DFT results

r2SCAN+rVV10 run on polar orthorhombic (Pca21) ZrO2 with Nd on 6.25% of the cation sites and compensating vacancies on 1.56% of the O sites, stress-free, one quasi-random Zr30Nd2O63 cell finished: effective coordination of Nd atoms = 6.5, mean bond distance of Nd to its bonded neighbours = 2.351 Å, effective coordination of Zr atoms = 6.6, mean bond distance of Zr to its bonded neighbours = 2.144 Å, effective coordination of O atoms = 3.3, mean bond distance of O to its bonded neighbours = 2.149 Å
transition-state theory on optB88-vdW//r2SCAN+rVV10 run on amorphous Si3N4 with 4.3 NH2 and 4.3 NH per 100 Å² of surface, (1-ethyl-1,4-cyclohexadiene)(ethylbenzene)ruthenium adsorbed on a full inhibitor layer of butanal (bound by butanal → C4H8O*; 0.9 per nm²), supercell area of 1.16 nm² (remark: not checked against measurements; one patch of a glass that a learned potential made; the slab has a lower form; with estimated vibrations) finished: Arrhenius activation energy of molecular desorption at 250 °C = 1.19 eV, log10 of the rate coefficient for molecular desorption in s⁻¹ at 150 °C = 4.9, log10 of the rate coefficient for molecular desorption in s⁻¹ at 250 °C = 7.7, log10 of the rate coefficient for molecular desorption in s⁻¹ at 350 °C = 9.5